{"formula": "CaTiSiO5", "sg": "C2/c", "xc": "r²SCAN", "nearest-neighbour bond length d(Si–O) [Å]": 1.63, "nearest-neighbour bond length d(Ti–O) [Å]": 1.86, "nearest-neighbour bond length d(Ca–O) [Å]": 2.26}
{"formula": "ordered In₀.₅Al₀.₅BO₃", "sg": "R3̄", "case": "conduction electrons", "xc": "r²SCAN+SOC", "(PF/τ)_max (300 K) [×10¹⁰ W/(m K² s)]": 3.3, "(PF/τ)_max (600 K) [×10¹⁰ W/(m K² s)]": 9.1, "(PF/τ)_max (900 K) [×10¹⁰ W/(m K² s)]": 16}
{"formula": "Hf₂ON₂", "sg": "I4/mmm", "xc": "r²SCAN", "square root of the per-axis mean-square displacement (MSD) of Hf at 0 K [Å]": 0.027, "square root of the per-axis mean-square displacement (MSD) of O at 0 K [Å]": 0.068, "square root of the per-axis mean-square displacement (MSD) of N at 0 K [Å]": 0.052}
{"formula": "strontium aluminum oxide Sr₂Al₂O₅", "sg": "Ima2", "case": "holes", "xc": "HSE06+SOC", "Seebeck coefficient S at T = 900 K and doping concentration 1e+18 cm⁻³ [uV/K]": 704, "Seebeck coefficient S at T = 900 K and doping concentration 1e+19 cm⁻³ [uV/K]": 506, "Seebeck coefficient S at T = 900 K and doping concentration 1e+20 cm⁻³ [uV/K]": 308, "Seebeck coefficient S at T = 900 K and doping concentration 1e+21 cm⁻³ [uV/K]": 126}
{"formula": "Ag3Bi3SnSe8", "sg": "R-3m", "case": "holes", "xc": "HSE06+SOC", "Seebeck coefficient S at room temperature and doping concentration 1e+18 cm⁻³ [uV/K]": 500, "Seebeck coefficient S at room temperature and doping concentration 1e+19 cm⁻³ [uV/K]": 306, "Seebeck coefficient S at room temperature and doping concentration 1e+20 cm⁻³ [uV/K]": 139, "Seebeck coefficient S at room temperature and doping concentration 1e+21 cm⁻³ [uV/K]": 63}
{"formula": "YCr(BO₃)₂", "sg": "R3̄", "case": "at a temperature of 300 K", "xc": "r²SCAN+U", "lattice thermal conductivity along the a axis [W/(m K)]": 13, "lattice thermal conductivity κl in the b direction [W/(m K)]": 13, "lattice thermal conductivity along the c axis [W/(m K)]": 11}
{"formula": "indium selenide In₂Se₅", "sg": "Cc", "xc": "r²SCAN", "refractive index nb (E ∥ b)": 2.710, "n for E ∥ (θ = 17° from z, φ = 180° from x)": 2.766, "n for E ∥ (θ = 73° from z, φ = 0° from x)": 2.853}
{"formula": "LaNiO₂(O₂)", "sg": "P1̄", "case": "at a temperature of 300 K", "xc": "r²SCAN+U", "lattice thermal conductivity along the a axis within a single 100 nm grain [W/(m K)]": 5.2, "κL along b in a single 100 nm grain [W/(m K)]": 5.2, "κL along c in a single 100 nm grain [W/(m K)]": 3.9}
{"formula": "InHf₂(PO₄)₃", "sg": "R3̄c", "xc": "r²SCAN", "maximum phonon frequency [cm^-1]": 1226, "highest zone-centre LO frequency [cm^-1]": 1226, "average phonon frequency [cm^-1]": 463, "TD derived from the average phonon frequency [K]": 888, "largest phonon band gap [cm^-1]": 365, "zero-point energy (ZPE) [meV atom⁻¹]": 86.1}
{"formula": "yttrium magnesium iridium oxide Y₂MgIrO₆", "sg": "P2₁/c", "xc": "r²SCAN", "average on-site force constant of Y [N/m]": 199, "average on-site force constant of Mg [N/m]": 191, "average on-site force constant of Ir [N/m]": 626, "average on-site force constant of O [N/m]": 199}
{"formula": "nickel fluoride NiF₃", "sg": "R3̄", "case": "at a temperature of 600 K", "xc": "r²SCAN+U", "cubic force at classical thermal amplitudes (% of harmonic)": 24, "percent 4-phonon contribution to τ⁻¹ of heat-carrying phonons": 12, "percent of lattice heat conduction due to interband phonon tunneling": 8}
{"formula": "MgGeTeO6", "sg": "P-31c", "xc": "r²SCAN", "mean vibrational wavenumber of the Mg sublattice [cm^-1]": 262, "mean vibrational wavenumber of the Ge sublattice [cm^-1]": 287, "mean vibrational wavenumber of the Te sublattice [cm^-1]": 265, "mean vibrational wavenumber of the O sublattice [cm^-1]": 505}